Simulation summary

Task: estimate the r2SCAN result for In4 Ni1 Rh1 Sc2 (Amm2).
Answer: perceptual lightness L* 76, colour parameter a* 0.00, b* value 0.00 and chroma C* 1

Q: What does r2SCAN give for Hf2Zn3Ga (Fmmm)?
A: The perceptual lightness L* is 74, the colour parameter a* is -1, the b* value is 6 and the chroma C* is 6.

Q: What does r2SCAN give for La1 Mg2 Y3 (P4/mmm)?
A: The perceptual lightness L* is 81, the colour parameter a* is -1, the b* value is -2 and the chroma C* is 2.

Task: estimate the r2SCAN result for Ag5 Al2 La1 (Immm).
Answer: perceptual lightness L* 85, colour parameter a* 0.00, b* value 9 and chroma C* 9

Q: What does r2SCAN+rVV10 give for As2 Hf1 Sr1 (R3m)?
A: The perceptual lightness L* is 66, the colour parameter a* is 8, the b* value is 9 and the chroma C* is 12.

Q: What does r2SCAN give for P1 Sb3 Zr5 (P63/mcm)?
A: The perceptual lightness L* is 77, the colour parameter a* is 2, the b* value is 4 and the chroma C* is 4.

Task: estimate the r2SCAN result for Ag3Zn (Pmmn).
Answer: perceptual lightness L* 97, colour parameter a* -3, b* value 8 and chroma C* 8

Q: What does r2SCAN give for Au1 Si3 Sr1 Y1 (Fmmm)?
A: The perceptual lightness L* is 73, the colour parameter a* is -3, the b* value is -2 and the chroma C* is 3.